Simulation summary

With r2SCAN, we obtain for H₆Mg₅OsP₂ in R3̄m a calculated density of 3.64 g cm⁻³ and a cohesive energy (E_coh) of 3.17 eV per atom.
Calculations on Bi₄O₉Sm₂ in P2 with r2SCAN yield a calculated density of 8.15 g cm⁻³ and an E_hull (compound itself excluded from the hull) of 9 meV/atom.
Calculations on AlLiO₈W₂ in C2/c with r2SCAN yield a calculated density of 7.09 g cm⁻³, an E_hull (compound itself excluded from the hull) of -17 meV/atom and a cohesive energy (E_coh) of 6.22 eV per atom.
With r2SCAN, we obtain for Ca₃Li₄N₆Si₂ in C2/m a calculated density of 2.86 g cm⁻³ and a cohesive energy (E_coh) of 4.53 eV per atom.
With r2SCAN, we obtain for Zr9Pb2C8 in R-3m a calculated density of 7.72 g cm⁻³, an E_hull (compound itself excluded from the hull) of 38 meV/atom, a cohesive energy (E_coh) of 7.08 eV per atom and a D(EF) of 0.30 per eV per atom.
Calculations on Pd₂SbSm₃Y₂ in Pna2₁ with r2SCAN yield a calculated density of 7.36 g cm⁻³, an E_hull (compound itself excluded from the hull) of 71 meV/atom and a D(EF) of 0.75 per eV per atom.
In experiments on LiClO3 (phase not stated), the density is 2.631 g/cm³ (293 K). Calculations on LiClO3 in C2/m with r2SCAN+rVV10 yield a calculated density of 2.16 g cm⁻³, an E_hull (compound itself excluded from the hull) of 117 meV/atom and a cohesive energy (E_coh) of 3.07 eV per atom.
As measured, InO4P (Cmcm) has a density of 4.9 g/cm³. Calculations on CrVO4-type InO₄P with PBEsol yield a calculated density of 4.76 g cm⁻³.
With r2SCAN, we obtain for Li₂S₂Zn in P3m1 a calculated density of 2.88 g cm⁻³, an E_hull (compound itself excluded from the hull) of 42 meV/atom and a cohesive energy (E_coh) of 3.36 eV per atom.
With LDA, we obtain for Mg2PtAg in Fm-3m a calculated density of 9.25 g cm⁻³ and a D(EF) of 0.31 per eV per atom.
With r2SCAN+rVV10, we obtain for PtTe₄Ti₂ in C2/m a calculated density of 7.98 g cm⁻³, a cohesive energy (E_coh) of 4.38 eV per atom and a D(EF) of 0.42 per eV per atom.
Experiment gives Al2As4Ca3 (C2/c) a density of 3.71 g/cm³ (X-ray density, X-ray diffraction). With r2SCAN, we obtain for Al₂As₄Ca₃ in C2/c a calculated density of 3.61 g cm⁻³, an E_hull (compound itself excluded from the hull) of -23 meV/atom and a cohesive energy (E_coh) of 3.92 eV per atom.
With r2SCAN, we obtain for CaClCuO in Cmcm a calculated density of 3.25 g cm⁻³, an E_hull (compound itself excluded from the hull) of 13 meV/atom and a cohesive energy (E_coh) of 4.56 eV per atom.
With PBE, we obtain for BaLu₄Rh₅ in P4/mmm a calculated density of 11.04 g cm⁻³, an E_hull (compound itself excluded from the hull) of 56 meV/atom, a cohesive energy (E_coh) of 5.45 eV per atom and a D(EF) of 0.47 per eV per atom.
Calculations on Cd₂Cl₇Tl in R3̄m with r2SCAN+rVV10 yield a calculated density of 3.92 g cm⁻³, an E_hull (compound itself excluded from the hull) of 110 meV/atom and a cohesive energy (E_coh) of 2.54 eV per atom.
Calculations on LuNaS₂ in R3̄m with r2SCAN yield a calculated density of 5.04 g cm⁻³, an E_hull (compound itself excluded from the hull) of -175 meV/atom and a cohesive energy (E_coh) of 4.93 eV per atom.
Calculations on Ga₂Nb in Cmcm with r2SCAN yield a calculated density of 7.94 g cm⁻³, an E_hull (compound itself excluded from the hull) of 32 meV/atom, a cohesive energy (E_coh) of 4.38 eV per atom and a D(EF) of 0.35 per eV per atom.
In the lab, Al9BaFe2 (P6/mmm) shows a density of 3.64 g/cm³ (single crystal, measured density). Calculations on Al₉BaFe₂ in P6/mmm with r2SCAN yield a calculated density of 3.76 g cm⁻³, an E_hull (compound itself excluded from the hull) of -14 meV/atom, a cohesive energy (E_coh) of 3.91 eV per atom and a D(EF) of 0.46 per eV per atom.
With r2SCAN, we obtain for CsTaSe3 in Cmc21 a calculated density of 5.74 g cm⁻³, an E_hull (compound itself excluded from the hull) of -41 meV/atom and a cohesive energy (E_coh) of 4.42 eV per atom.
Calculations on HfO₄Sn in Pnc2 with r2SCAN yield a calculated density of 8.29 g cm⁻³ and a cohesive energy (E_coh) of 6.30 eV per atom.
Calculations on Co₂HfSi in Fm3̄m with r2SCAN yield a calculated density of 10.39 g cm⁻³, an E_hull (compound itself excluded from the hull) of 70 meV/atom, a cohesive energy (E_coh) of 5.69 eV per atom and a D(EF) of 0.17 per eV per atom.
With r2SCAN, we obtain for La₃N₆Ta₂ in C2/m a calculated density of 8.49 g cm⁻³, an E_hull (compound itself excluded from the hull) of 439 meV/atom, a cohesive energy (E_coh) of 6.33 eV per atom and a D(EF) of 0.18 per eV per atom.
With r2SCAN, we obtain for Cs₂GaLi₃O₄ in Ibam a calculated density of 4.69 g cm⁻³, an E_hull (compound itself excluded from the hull) of -26 meV/atom and a cohesive energy (E_coh) of 3.95 eV per atom.
Experimentally, UPt3 (hexagonal, P63/mmc) has a density of 19.4 g/cm³. With r2SCAN, we obtain for UPt3 in Pm-3m a calculated density of 19.10 g cm⁻³, an E_hull (compound itself excluded from the hull) of 11 meV/atom, a cohesive energy (E_coh) of 6.50 eV per atom and a D(EF) of 1.03 per eV per atom.
With PBE, we obtain for CoGa₂GeNi in P3m1 a calculated density of 7.77 g cm⁻³, an E_hull (compound itself excluded from the hull) of 11 meV/atom, a cohesive energy (E_coh) of 4.05 eV per atom and a D(EF) of 0.31 per eV per atom.
Calculations on La2Ni2GaGe3 in Amm2 with LDA yield a calculated density of 7.74 g cm⁻³ and a D(EF) of 0.48 per eV per atom.
With r2SCAN, we obtain for Mg4ZnO5 in I4/m a calculated density of 4.30 g cm⁻³, an E_hull (compound itself excluded from the hull) of 17 meV/atom and a cohesive energy (E_coh) of 4.94 eV per atom.
Calculations on Al₆Ca in P4₂/mnm with r2SCAN yield a calculated density of 2.48 g cm⁻³, an E_hull (compound itself excluded from the hull) of 46 meV/atom, a cohesive energy (E_coh) of 3.49 eV per atom and a D(EF) of 0.31 per eV per atom.
When Ca3(PO4)2 (R-3m) is measured, the density is 3.452 g/cm³ (γ (tuite structure), synthetic, X-ray density, powder X-ray diffraction). When Ca3(PO4)2 (phase not stated) is measured, the cohesive energy is 7278 kJ/mol, or 5.8024 eV per atom (298 K, standard enthalpy of atomisation). With r2SCAN, we obtain for Ca3(PO4)2 in R-3m a calculated density of 3.48 g cm⁻³, an E_hull (compound itself excluded from the hull) of 15 meV/atom and a cohesive energy (E_coh) of 5.87 eV per atom.
With r2SCAN+rVV10, we obtain for BeF₆Ni in P1̄ a calculated density of 3.14 g cm⁻³, an E_hull (compound itself excluded from the hull) of 55 meV/atom and a cohesive energy (E_coh) of 4.04 eV per atom.
Calculations on NdCuO2 in P63/mmc with r2SCAN yield a calculated density of 5.78 g cm⁻³ and an E_hull (compound itself excluded from the hull) of 36 meV/atom.
Calculations on KNa4Cl5 in R-3m with r2SCAN yield a calculated density of 2.16 g cm⁻³, an E_hull (compound itself excluded from the hull) of 12 meV/atom and a cohesive energy (E_coh) of 3.28 eV per atom.